{"compound": "thermal Co(iPr-amd)2/H2O2 ALD process for Co on Co(0001)", "system": "doses: 10 Pa for 2 s then 100 Pa for 10 s, with 5 s purges, iPr-amd: N,N'-diisopropylacetamidinate", "method": "a mean-field microkinetic model on RPBE//rev-vdW-DF2 (worse than guessing on published processes)", "remark": "this model missed its lab check; the precursor already loosens a ligand as it lands; the model has no sink for the precursor's carbon, so any that stays limits growth; the precursor may be bound too weakly, as this method favours another spin; saturation is unsure, as dense layers rebuild the surface; no growth of Co, with solid Co3O4 favoured; that may be false, as this functional puts deposition too far uphill", "net Co growth per cycle (300 °C) [atoms/nm²]": 0.00, "net Co growth per cycle (400 °C) [atoms/nm²]": 0.00}